We ran r2SCAN with spin–orbit coupling on holes in MoO3 (Pc) and found that its 900 K Seebeck coefficient when doped to 1e+18 carriers per cubic centimeter is 870 uV/K, its 900 K Seebeck coefficient when doped to 1e+19 carriers per cubic centimeter is 672 uV/K, its 900 K Seebeck coefficient when doped to 1e+20 carriers per cubic centimeter is 474 uV/K and its 900 K Seebeck coefficient when doped to 1e+21 carriers per cubic centimeter is 276 uV/K. We ran r2SCAN with spin–orbit coupling on positive charge carriers (holes) in tungsten ditelluride (WTe₂) (R3m) (remark: The undoped crystal's own electrons and holes change the coefficient by 10 μV/K or more up to 10¹⁹ per cm³ at 900 K, and the second set's often at heavier doping and lower temperature too. Those values hang on the gap, and on giving electrons and holes the same relaxation time. r2SCAN usually makes a gap too narrow. HSE06 gives these bands a gap of 0.96 eV) and found that its 900 K Seebeck coefficient when doped to 1e+18 carriers per cubic centimeter is 58 uV/K, its 900 K Seebeck coefficient when doped to 1e+19 carriers per cubic centimeter is 405 uV/K, its 900 K Seebeck coefficient when doped to 1e+20 carriers per cubic centimeter is 253 uV/K and its 900 K Seebeck coefficient when doped to 1e+21 carriers per cubic centimeter is 105 uV/K. We ran HSE06 with spin–orbit coupling on electrons as charge carriers in SrZrWO₆ (P-31c) (remark: The electrons are so heavy that they may hop rather than move in bands, which the calculation assumes) and found that its 900 K Seebeck coefficient when doped to 1e+18 carriers per cubic centimeter is -834 uV/K, its 900 K Seebeck coefficient when doped to 1e+19 carriers per cubic centimeter is -636 uV/K, its 900 K Seebeck coefficient when doped to 1e+20 carriers per cubic centimeter is -438 uV/K and its 900 K Seebeck coefficient when doped to 1e+21 carriers per cubic centimeter is -241 uV/K. When positive charge carriers (holes) in Bi₁₂TiO₂₀ (I23) is calculated with HSE06 with spin–orbit coupling, the 900 K Seebeck coefficient when doped to 1e+18 carriers per cubic centimeter is 769 uV/K, the 900 K Seebeck coefficient when doped to 1e+19 carriers per cubic centimeter is 571 uV/K, the 900 K Seebeck coefficient when doped to 1e+20 carriers per cubic centimeter is 374 uV/K and the 900 K Seebeck coefficient when doped to 1e+21 carriers per cubic centimeter is 187 uV/K. When positive charge carriers (holes) in θ-alumina (C2/m) is calculated with r2SCAN with spin–orbit coupling, the 900 K Seebeck coefficient when doped to 1e+18 carriers per cubic centimeter is 792 uV/K, the 900 K Seebeck coefficient when doped to 1e+19 carriers per cubic centimeter is 593 uV/K, the 900 K Seebeck coefficient when doped to 1e+20 carriers per cubic centimeter is 395 uV/K and the 900 K Seebeck coefficient when doped to 1e+21 carriers per cubic centimeter is 202 uV/K. We ran HSE06 with spin–orbit coupling on holes in MgBeS2 (Cm) and found that its 900 K Seebeck coefficient when doped to 1e+18 carriers per cubic centimeter is 737 uV/K, its 900 K Seebeck coefficient when doped to 1e+19 carriers per cubic centimeter is 539 uV/K, its 900 K Seebeck coefficient when doped to 1e+20 carriers per cubic centimeter is 344 uV/K and its 900 K Seebeck coefficient when doped to 1e+21 carriers per cubic centimeter is 173 uV/K. When positive charge carriers (holes) in LaInS₃ (Pnma) is calculated with r2SCAN with spin–orbit coupling (remark: The undoped crystal's own electrons and holes change the coefficient by 10 μV/K or more up to 10¹⁸ per cm³ at 900 K, and the second set's often at heavier doping and lower temperature too. Those values hang on the gap, and on giving electrons and holes the same relaxation time. r2SCAN usually makes a gap too narrow. HSE06 gives these bands a gap of 1.79 eV), the 900 K Seebeck coefficient when doped to 1e+18 carriers per cubic centimeter is 729 uV/K, the 900 K Seebeck coefficient when doped to 1e+19 carriers per cubic centimeter is 547 uV/K, the 900 K Seebeck coefficient when doped to 1e+20 carriers per cubic centimeter is 349 uV/K and the 900 K Seebeck coefficient when doped to 1e+21 carriers per cubic centimeter is 152 uV/K. We ran r2SCAN with spin–orbit coupling on holes in NbIrSn (F-43m) (remark: The undoped crystal's own electrons and holes change the coefficient by 10 μV/K or more up to 10¹⁸ per cm³ at 600 K and up to 10¹⁹ at 900 K, and the second set's often at heavier doping and lower temperature too. Those values, of which some even have their sign reversed, hang on the gap, and on giving electrons and holes the same relaxation time. HSE06 gives these bands a gap of 1.24 eV) and found that its 900 K Seebeck coefficient when doped to 1e+18 carriers per cubic centimeter is -22 uV/K, its 900 K Seebeck coefficient when doped to 1e+19 carriers per cubic centimeter is 559 uV/K, its 900 K Seebeck coefficient when doped to 1e+20 carriers per cubic centimeter is 427 uV/K and its 900 K Seebeck coefficient when doped to 1e+21 carriers per cubic centimeter is 239 uV/K. We ran r2SCAN with spin–orbit coupling on electrons as charge carriers in Ba₃Si₂As₄ (C2/c) (remark: The undoped crystal's own electrons and holes change the coefficient by 10 μV/K or more up to 10¹⁸ per cm³ at 900 K, and the second set's often at heavier doping and lower temperature too. Those values hang on the gap, and on giving electrons and holes the same relaxation time. r2SCAN usually makes a gap too narrow. HSE06 gives these bands a gap of 1.32 eV) and found that its 900 K Seebeck coefficient when doped to 1e+18 carriers per cubic centimeter is -567 uV/K, its 900 K Seebeck coefficient when doped to 1e+19 carriers per cubic centimeter is -416 uV/K, its 900 K Seebeck coefficient when doped to 1e+20 carriers per cubic centimeter is -233 uV/K and its 900 K Seebeck coefficient when doped to 1e+21 carriers per cubic centimeter is -83 uV/K. We ran HSE06 with spin–orbit coupling on electrons as charge carriers in Ag₂Zn₂TeO₆ (C2/m) and found that its 900 K Seebeck coefficient when doped to 1e+18 carriers per cubic centimeter is -529 uV/K, its 900 K Seebeck coefficient when doped to 1e+19 carriers per cubic centimeter is -332 uV/K and its 900 K Seebeck coefficient when doped to 1e+20 carriers per cubic centimeter is -152 uV/K. When positive charge carriers (holes) in SrMg₂BiSb (P3m1) is calculated with r2SCAN with spin–orbit coupling (remark: The undoped crystal's own electrons and holes change the coefficient by 10 μV/K or more up to 10¹⁸ per cm³ at 900 K, and the second set's often at heavier doping and lower temperature too. Those values hang on the gap, and on giving electrons and holes the same relaxation time. r2SCAN usually makes a gap too narrow. HSE06 gives these bands a gap of 0.86 eV), the 900 K Seebeck coefficient when doped to 1e+18 carriers per cubic centimeter is 269 uV/K, the 900 K Seebeck coefficient when doped to 1e+19 carriers per cubic centimeter is 354 uV/K and the 900 K Seebeck coefficient when doped to 1e+20 carriers per cubic centimeter is 183 uV/K. When positive charge carriers (holes) in indium monoselenide (InSe) (I4/mmm) is calculated with HSE06 with spin–orbit coupling, the 900 K Seebeck coefficient when doped to 1e+18 carriers per cubic centimeter is -39 uV/K, the 900 K Seebeck coefficient when doped to 1e+19 carriers per cubic centimeter is -8 uV/K, the 900 K Seebeck coefficient when doped to 1e+20 carriers per cubic centimeter is 156 uV/K and the 900 K Seebeck coefficient when doped to 1e+21 carriers per cubic centimeter is 101 uV/K. We ran HSE06 with spin–orbit coupling on electrons as charge carriers in BaSrZnP₂ (Cmc2₁) and found that its 900 K Seebeck coefficient when doped to 1e+18 carriers per cubic centimeter is -552 uV/K, its 900 K Seebeck coefficient when doped to 1e+19 carriers per cubic centimeter is -356 uV/K, its 900 K Seebeck coefficient when doped to 1e+20 carriers per cubic centimeter is -176 uV/K and its 900 K Seebeck coefficient when doped to 1e+21 carriers per cubic centimeter is -67 uV/K. We ran HSE06 with spin–orbit coupling on electrons as charge carriers in ordered Ge₀.₇₅Si₀.₂₅O₂ (P3₂21) and found that its 900 K Seebeck coefficient when doped to 1e+18 carriers per cubic centimeter is -537 uV/K, its 900 K Seebeck coefficient when doped to 1e+19 carriers per cubic centimeter is -341 uV/K and its 900 K Seebeck coefficient when doped to 1e+20 carriers per cubic centimeter is -159 uV/K. We ran r2SCAN with spin–orbit coupling on positive charge carriers (holes) in cesium hexafluoroplatinate(IV) (Cs₂PtF₆) (P-3m1) (remark: The holes are so heavy that they may hop rather than move in bands, which the calculation assumes) and found that its 900 K Seebeck coefficient when doped to 1e+18 carriers per cubic centimeter is 810 uV/K, its 900 K Seebeck coefficient when doped to 1e+19 carriers per cubic centimeter is 612 uV/K, its 900 K Seebeck coefficient when doped to 1e+20 carriers per cubic centimeter is 413 uV/K and its 900 K Seebeck coefficient when doped to 1e+21 carriers per cubic centimeter is 209 uV/K. When electrons as charge carriers in BeAlB (F-43m) is calculated with r2SCAN with spin–orbit coupling (remark: The undoped crystal's own electrons and holes change the coefficient by 10 μV/K or more up to 10¹⁹ per cm³ at 300 K, up to 10²⁰ at 600 K and up to 10²⁰ at 900 K, and the second set's often at heavier doping and lower temperature too. Those values, of which some even have their sign reversed, hang on the gap, and on giving electrons and holes the same relaxation time. r2SCAN can close a real gap. HSE06 gives these bands a gap of 0.24 eV), the 900 K Seebeck coefficient when doped to 1e+18 carriers per cubic centimeter is 17 uV/K, the 900 K Seebeck coefficient when doped to 1e+19 carriers per cubic centimeter is 10 uV/K, the 900 K Seebeck coefficient when doped to 1e+20 carriers per cubic centimeter is -57 uV/K and the 900 K Seebeck coefficient when doped to 1e+21 carriers per cubic centimeter is -71 uV/K. When electrons in NbTe4 (P4/mcc) is calculated with HSE06 with spin–orbit coupling, the 900 K Seebeck coefficient when doped to 1e+18 carriers per cubic centimeter is -15 uV/K, the 900 K Seebeck coefficient when doped to 1e+19 carriers per cubic centimeter is -15 uV/K, the 900 K Seebeck coefficient when doped to 1e+20 carriers per cubic centimeter is -14 uV/K and the 900 K Seebeck coefficient when doped to 1e+21 carriers per cubic centimeter is -7 uV/K. When positive charge carriers (holes) in Ca₂LaTaN₄ (Pmn2₁) is calculated with HSE06 with spin–orbit coupling, the 900 K Seebeck coefficient when doped to 1e+18 carriers per cubic centimeter is 779 uV/K, the 900 K Seebeck coefficient when doped to 1e+19 carriers per cubic centimeter is 580 uV/K, the 900 K Seebeck coefficient when doped to 1e+20 carriers per cubic centimeter is 383 uV/K and the 900 K Seebeck coefficient when doped to 1e+21 carriers per cubic centimeter is 194 uV/K. We ran HSE06 with spin–orbit coupling on electrons as charge carriers in mercury(II) molybdate (HgMoO₄) (C2/c) and found that its 900 K Seebeck coefficient when doped to 1e+18 carriers per cubic centimeter is -770 uV/K, its 900 K Seebeck coefficient when doped to 1e+19 carriers per cubic centimeter is -572 uV/K, its 900 K Seebeck coefficient when doped to 1e+20 carriers per cubic centimeter is -375 uV/K and its 900 K Seebeck coefficient when doped to 1e+21 carriers per cubic centimeter is -185 uV/K. When electrons as charge carriers in copper(I) azide (CuN₃) (I4₁/amd) is calculated with r2SCAN with spin–orbit coupling (remark: The undoped crystal's own electrons and holes change the coefficient by 10 μV/K or more up to 10¹⁸ per cm³ at 900 K, and the second set's often at heavier doping and lower temperature too. Those values hang on the gap, and on giving electrons and holes the same relaxation time. r2SCAN usually makes a gap too narrow. HSE06 gives these bands a gap of 2.03 eV), the 900 K Seebeck coefficient when doped to 1e+18 carriers per cubic centimeter is -644 uV/K, the 900 K Seebeck coefficient when doped to 1e+19 carriers per cubic centimeter is -536 uV/K, the 900 K Seebeck coefficient when doped to 1e+20 carriers per cubic centimeter is -344 uV/K and the 900 K Seebeck coefficient when doped to 1e+21 carriers per cubic centimeter is -168 uV/K. When electrons as charge carriers in CsK₂PdF₅ (P4/mbm) is calculated with HSE06 with spin–orbit coupling (remark: The electrons are so heavy that they may hop rather than move in bands, which the calculation assumes), the 900 K Seebeck coefficient when doped to 1e+18 carriers per cubic centimeter is -810 uV/K, the 900 K Seebeck coefficient when doped to 1e+19 carriers per cubic centimeter is -612 uV/K, the 900 K Seebeck coefficient when doped to 1e+20 carriers per cubic centimeter is -412 uV/K and the 900 K Seebeck coefficient when doped to 1e+21 carriers per cubic centimeter is -207 uV/K. When electrons as charge carriers in Sr₃SeO₆ (P2₁/c) is calculated with HSE06 with spin–orbit coupling, the 900 K Seebeck coefficient when doped to 1e+18 carriers per cubic centimeter is -695 uV/K, the 900 K Seebeck coefficient when doped to 1e+19 carriers per cubic centimeter is -497 uV/K, the 900 K Seebeck coefficient when doped to 1e+20 carriers per cubic centimeter is -304 uV/K and the 900 K Seebeck coefficient when doped to 1e+21 carriers per cubic centimeter is -135 uV/K. We ran r2SCAN with spin–orbit coupling on electrons in CaAu2O4 (I41/a) and found that its 900 K Seebeck coefficient when doped to 1e+18 carriers per cubic centimeter is -746 uV/K, its 900 K Seebeck coefficient when doped to 1e+19 carriers per cubic centimeter is -548 uV/K, its 900 K Seebeck coefficient when doped to 1e+20 carriers per cubic centimeter is -350 uV/K and its 900 K Seebeck coefficient when doped to 1e+21 carriers per cubic centimeter is -156 uV/K. We ran r2SCAN with spin–orbit coupling on positive charge carriers (holes) in Zn₂TiF₈ (C2/m) and found that its 900 K Seebeck coefficient when doped to 1e+18 carriers per cubic centimeter is 856 uV/K, its 900 K Seebeck coefficient when doped to 1e+19 carriers per cubic centimeter is 658 uV/K, its 900 K Seebeck coefficient when doped to 1e+20 carriers per cubic centimeter is 459 uV/K and its 900 K Seebeck coefficient when doped to 1e+21 carriers per cubic centimeter is 260 uV/K.